compound; system; theory; remark; electric quadrupole coupling constant C_Q of the O-17 nucleus [MHz]
a-InGaZnO4 cooled at a rate of 270 × 10¹² K/s; O atom (bonded to 1 In, 1 Ga and 2 Zn at 1.95 to 2.37 Å), non-defective cell, melt-quench realization 4; HSE06 on r2SCAN geometries; "such values missed their lab check; a learned potential made the glass"; -2.74